First-principles data

Q: What does PBE+D3(BJ) give for cubic gallium(III) phosphide (110) (7.7 Å film) (remark: doubtful: it includes the strain energy of another functional's geometry)?
A: The specific surface energy is 1.05 J/m².
In the lab, the (110) surface of GaP (F-43m) shows a surface energy of 1.9 J/m² (zinc-blende, (110) face).

Task: estimate the PBE result for a (001) film of SrS (about 12 Å thick, with Ba for the outermost Sr).
Answer: electron affinity (EA) 1.57 eV

Task: estimate the r2SCAN result for hexagonal titanium mononitride (No. 194).
Answer: DOS near E_F (about ±0.4 eV) 0.368 states/eV per atom

Q: What does PBE+D3 give for neutral Si(C) (next to 2 C and 2 Si) in tetragonal C3Si (No. 115) (under +1% of biaxial strain in the (001) plane, 32-atom cell, Si-rich) (remark: doubtful: it includes the strain energy of another functional's geometry)?
A: The energy of formation is 3.62 eV.

Q: What does PBEsol give for a two-dimensional crystal of LaCI?
A: The electron work function is 4.70 eV.

Task: estimate the PBEsol result for rhombohedral GaAl4P3Sb2 (No. 160).
Answer: lowest optical phonon frequency at Γ (imaginary shown as negative) 37.16 cm^-1

Q: What does PBE give for tetragonal diplatinum silicide (100) (No. 139) (7.9 Å film)?
A: The electron work function is 5.17 eV.
In the lab, Pt2Si (I4/mmm) shows a work function of 5.6 eV.

Q: What does LDA+U give for tetragonal Sr2PbTiO6 (No. 87)?
A: The cell volume per atom is 13.0 Å³/atom.

Q: What does r2SCAN give for δ-NbNi3 (100) (4.2 Å film)?
A: The mean nearest-neighbour (NN) spacing is 2.429 Å, the height difference between the highest and lowest nuclei in the film is 2.082 Å and the minimum atomic pair distance r_min is 2.409 Å.

Q: What does r2SCAN+rVV10 give for a sheet of 2H-MoTe2 (P63/mmc) (3 layers)?
A: The mean nearest-neighbour (NN) spacing is 2.720 Å, the geometric thickness (center to center of the outermost atoms) is 17.79 Å and the average spacing between adjacent layers is 7.101 Å.

Task: estimate the EAM (force field) result for orthorhombic W2TaMo (No. 40).
Answer: shear sound speed (polycrystalline) 2.783 km s⁻¹ and Debye temperature from elastic constants 362.2 K

Task: estimate the PBEsol+D3 result for P substituting for Se (next to 3 In) in InGaSe2 (R3m) (1 in 14) (remark: doubtful: it includes the strain energy of another functional's geometry).
Answer: substitutional energy 1.52 eV